First-principles data

At the HSE06 level, a H interstitial (Hᵢ) in rutile GeO₂ [P4₂/mnm] shows a (+/0) donor level above the valence band of 3.74 eV and a (+/0) donor level below the conduction band of 0.02 eV.